hexagonal lithium beryllium arsenide (LiBeAs) [P6_3mc] / AFQMC / cohesive energy: 3.280 eV/atom
CaLaIn4 [Imm2], -1% uniaxial strain along [100] / BEEF-vdW / volume: 29.0 Å³/atom